Compound & Case & Theory & Remark & Result \\
\hline
amorphous InGaZnO_x (In/Ga/Zn molar ratio 10/1/1) & In atom (bonded to 6 O; 3.79 Å from the defect) at an O vacancy holding one H (charge -1; as H on metal; the missing O was bonded to 3 In; nearest metals In at 2.1 Å, In at 2.2 Å, In at 2.3 Å, In at 2.6 Å and In at 3.6 Å) & r²SCAN & such values missed their lab check, which had only other elements; a learned potential made the glass; it may ionize in a larger cell; metals trap two of the electrons, and in HSE06 such forms are almost never as stable as charge +1 & C_Q (e²qQ/h) of ¹¹⁵In -317 MHz; quadrupolar asymmetry parameter η$_Q$ 0.79 \\
amorphous InGaZnO4 (cooled at 3 K/ps) & In atom (bonded to 6 O; 2.81 Å from the defect) at an O vacancy holding two H (charge +2; as one H on metal and a hydroxyl; the missing O was bonded to 3 In and 1 Zn; nearest metals In at 2.1 Å, In at 2.1 Å, In at 2.6 Å, Zn at 2.7 Å and Ga at 3.2 Å) & LAK on r²SCAN geometries & such values missed their lab check, which had only other elements; a learned potential made the glass & C_Q (e²qQ/h) of ¹¹⁵In 166 MHz \\
a-In-Ga-O (cation ratio In:Ga = 1:1) & In atom (bonded to 6 O at 2.11 to 2.28 Å), quenched sample no. 3, free of defects & r²SCAN & such values missed their lab check, which had only other elements; a learned potential made the glass & C_Q (e²qQ/h) of ¹¹⁵In 75 MHz; quadrupolar asymmetry parameter η$_Q$ 0.89 \\
amorphous InGaZnO_x (In/Ga/Zn molar ratio 4/2/3) & In atom (neighbours O at 2.05, 2.05, 2.06 and 2.16 Å; nearest metal Zn at 3.24 Å; 3.5 Å from the defect) at an O vacancy (charge +2; the missing O was bonded to 2 In, 1 Ga and 1 Zn; nearest metals Zn at 2.0 Å, In at 2.2 Å, Ga at 2.3 Å, In at 2.6 Å and Zn at 3.1 Å) & LAK on r²SCAN geometries & such values missed their lab check, which had only other elements; a learned potential made the glass; the sign means little, as η is near 1 & C_Q (e²qQ/h) of ¹¹⁵In -196 MHz; quadrupolar asymmetry parameter η$_Q$ 0.93 \\
amorphous InGaZnO_x (In/Ga/Zn molar ratio 3/1/2) & In atom (bonded to 6 O; to 5 O without the defect; 3.53 Å from the defect) at interstitial H (charge +1; as a hydroxyl; nearest metals Zn at 2.5 Å, Ga at 2.5 Å, In at 2.6 Å, In at 2.8 Å and In at 2.9 Å) & HSE06 on r²SCAN geometries & such values missed their lab check, which had only other elements; a learned potential made the glass; the sign means little, as η is near 1 & C_Q (e²qQ/h) of ¹¹⁵In -137 MHz \\
amorphous InGaZnO_x (In/Ga/Zn molar ratio 5/1/6) & In atom (bonded to 6 O at 2.10 to 2.25 Å), quenched sample no. 1, free of defects & r²SCAN with semicore states & such values missed their lab check, which had only other elements; a learned potential made the glass & C_Q (e²qQ/h) of ¹¹⁵In -101 MHz \\
a-In$_2$O$_3$ & In atom (bonded to 6 O; 3.43 Å from the defect) at interstitial H (charge -1; as H on metal; nearest metals In at 2.0 Å, In at 2.0 Å, In at 2.6 Å, In at 2.8 Å and In at 3.4 Å) & HSE06 on r²SCAN geometries & such values missed their lab check, which had only other elements; a learned potential made the glass; usually not the lowest form at this charge & C_Q (e²qQ/h) of ¹¹⁵In -204 MHz \\
a-In-Zn-O (cation ratio In:Zn = 1:1) & In atom (bonded to 6 O; 2.55 Å from the defect) at an O vacancy holding one H (charge -1; as H on metal; the missing O was bonded to 4 In; nearest metals In at 1.9 Å, In at 2.1 Å, In at 2.3 Å, In at 2.6 Å and Zn at 3.1 Å) & LAK on r²SCAN geometries & such values missed their lab check, which had only other elements; a learned potential made the glass; it may ionize in a larger cell; metals trap two of the electrons, and in HSE06 such forms are almost never as stable as charge +1; the sign means little, as η is near 1 & C_Q (e²qQ/h) of ¹¹⁵In -276 MHz \\
amorphous In-Zn oxide (In:Zn = 2:1) & In atom (bonded to 5 O; to 6 O without the defect; 2.18 Å from the defect) at an O vacancy (charge +2; the missing O was bonded to 3 In and 1 Zn; nearest metals In at 2.1 Å, In at 2.2 Å, Zn at 2.3 Å, In at 2.7 Å and Zn at 3.2 Å) & r²SCAN & such values missed their lab check, which had only other elements; a learned potential made the glass; includes a lasting rearrangement of the glass & C_Q (e²qQ/h) of ¹¹⁵In 239 MHz; quadrupolar asymmetry parameter η$_Q$ 0.28 \\
amorphous InGaZnO_x (In/Ga/Zn molar ratio 2/1/1) & In atom (bonded to 5 O; 3.38 Å from the defect) at interstitial H (charge +1; as a hydroxyl; nearest metals In at 2.6 Å, Ga at 2.6 Å, In at 2.6 Å, Ga at 2.6 Å and In at 2.9 Å) & LAK on r²SCAN geometries & such values missed their lab check, which had only other elements; a learned potential made the glass; includes a lasting rearrangement of the glass & C_Q (e²qQ/h) of ¹¹⁵In 198 MHz \\
a-In-Zn-O (cation ratio In:Zn = 1:2) & In atom (neighbours O at 2.14, 2.17, 2.19, 2.24, 2.25 and 2.36 Å; nearest metal In at 3.13 Å; 2.77 Å from the defect) at interstitial H (charge +1; as a hydroxyl; nearest metals Zn at 2.3 Å, Zn at 2.4 Å, In at 2.4 Å, Zn at 2.4 Å and In at 2.8 Å) & r²SCAN & such values missed their lab check, which had only other elements; a learned potential made the glass; the sign means little, as η is near 1 & C_Q (e²qQ/h) of ¹¹⁵In 159 MHz; quadrupolar asymmetry parameter η$_Q$ 0.93 \\
amorphous In-Zn oxide (In:Zn = 5:1) & In atom (bonded to 6 O at 2.14 to 2.29 Å), defect-free, quenched sample 1 & HSE06 on r²SCAN geometries & such values missed their lab check, which had only other elements; a learned potential made the glass & C_Q (e²qQ/h) of ¹¹⁵In 223 MHz \\
amorphous In-Ga oxide (In:Ga = 3:1) & In atom (bonded to 6 O; to 7 O without the defect; 3.95 Å from the defect) at interstitial H (charge +1; as a hydroxyl; nearest metals In at 2.5 Å, In at 2.7 Å, In at 2.7 Å, Ga at 2.8 Å and Ga at 2.9 Å) & r²SCAN & such values missed their lab check, which had only other elements; a learned potential made the glass; includes a lasting rearrangement of the glass & C_Q (e²qQ/h) of ¹¹⁵In -158 MHz; quadrupolar asymmetry parameter η$_Q$ 0.56 \\
amorphous In-Ga-Zn oxide (In:Ga:Zn = 2:2:1) & In atom (bonded to 6 O; to 5 O without the defect; 2.73 Å from the defect) at interstitial H (charge -1; as a hydroxyl; nearest metals Zn at 2.5 Å, In at 2.7 Å, Zn at 2.7 Å, In at 3.0 Å and Ga at 3.1 Å) & HSE06 on r²SCAN geometries & such values missed their lab check, which had only other elements; a learned potential made the glass; metals trap two of the electrons, and in HSE06 such forms are almost never as stable as charge +1; the sign means little, as η is near 1 & C_Q (e²qQ/h) of ¹¹⁵In 178 MHz \\